Computed values

With PBEsol, we obtain for wolframite InTaO4 (P2/c) a formation energy per atom of -2.44 eV atom⁻¹.
With r2SCAN, we obtain for CdSnPSb (R3m) (remark: doubtful: it includes the strain energy of another functional's geometry) a formation energy per atom of -0.09 eV atom⁻¹.
With r²SCAN+D3(BJ)-ATM, we obtain for ordered Sn0.5Ge0.5Se2 (P-3m1) (remark: doubtful: it includes the strain energy of another functional's geometry) a formation energy per atom of -0.27 eV atom⁻¹.
Calculations on ZrSiO4 (P-4m2) with PBEsol yield a formation energy per atom of -2.67 eV atom⁻¹. As measured, ZrSiO4 (zircon, I41/amd) has a formation enthalpy of -486 kcal/mol (298 K).
Calculations on PbAg2O2 (I41/amd) with r2SCAN yield a formation energy per atom of -0.46 eV atom⁻¹.
With PBEsol, we obtain for zirconium chromium nitride (Zr2CrN) (P6_3/mmc) a formation energy per atom of -0.68 eV atom⁻¹.
With SevenNet-0 (machine-learned potential), we obtain for potassium yttrium zinc phosphide (KYZn6P5) (I4mm) a formation energy per atom of -0.39 eV atom⁻¹.
Calculations on TbHf3FeZn11 (P4mm) with PBE yield a formation energy per atom of -0.12 eV atom⁻¹.
With PBE, we obtain for lead tantalum niobium oxide (PbTaNb2O6) (Amm2) (remark: doubtful: it includes the strain energy of another functional's geometry) a formation energy per atom of -1.95 eV atom⁻¹.
Calculations on YNbO4 (P-4m2) with revPBE yield a formation energy per atom of -2.71 eV atom⁻¹.
With MACE-MPA-0 (machine-learned potential), we obtain for rubidium copper aluminum nitride (RbCuAlN2) (P-4m2) a formation energy per atom of -0.18 eV atom⁻¹.
With optB88-vdW, we obtain for GeBiSbS4 (R3m) a formation energy per atom of -0.13 eV atom⁻¹.
With AM05, we obtain for PbZrO3 (P4mm) (remark: doubtful: it includes the strain energy of another functional's geometry) a formation energy per atom of -2.44 eV atom⁻¹.
With PBE+SOC, we obtain for a nanosheet of CdGeCl6 (remark: doubtful: it includes the strain energy of another functional's geometry) a formation energy per atom of -0.95 eV atom⁻¹.
Calculations on GaAlNP (P3m1) with PET-OMat-S (machine-learned potential) yield a formation energy per atom of -0.41 eV atom⁻¹.
Calculations on samarium manganese silicide (SmMn2Si2) (I4/mmm) with PET-OMat-S (machine-learned potential) yield a formation energy per atom of -0.62 eV atom⁻¹.